Simulation summary

Compound & Method & Remark & Result \\
\hline
adsorbed Mg monomer at a type-B step (triangular microfacet) on Ru(0001) & transition-state theory on r2SCAN+rVV10 with PBEsol's prefactor & this method missed its lab check on barriers; the slab's magnetism may be an artefact & rate constant k(25 °C) per path for descent of the step by hopping 23 s⁻¹; rate constant k(100 °C) per path for descent of the step by hopping 3900 s⁻¹; rate constant k(250 °C) per path for descent of the step by hopping 1.3e+06 s⁻¹; rate constant k(400 °C) per path for descent of the step by hopping 3.4e+07 s⁻¹ \\
isolated Cr adatom at the A step of stepped Cu(111) (square microfacet) & transition-state theory on RPBE with r2SCAN+rVV10's prefactor & the same calculation in r2SCAN+rVV10 missed its lab check on barriers & rate constant k(25 °C) per path for descent of the step by hopping 2800 s⁻¹; rate constant k(100 °C) per path for descent of the step by hopping 160000 s⁻¹; rate constant k(250 °C) per path for descent of the step by hopping 1.7e+07 s⁻¹; rate constant k(400 °C) per path for descent of the step by hopping 2.3e+08 s⁻¹ \\
isolated Sn adatom at the A step of stepped Re(0001) (square microfacet) & transition-state theory on RPBE with r2SCAN+rVV10's prefactor & the same calculation in r2SCAN+rVV10 missed its lab check on barriers & rate constant k(25 °C) per path for descent of the step by hopping 4e+09 s⁻¹; rate constant k(100 °C) per path for descent of the step by hopping 1.3e+10 s⁻¹; rate constant k(250 °C) per path for descent of the step by hopping 5.2e+10 s⁻¹ \\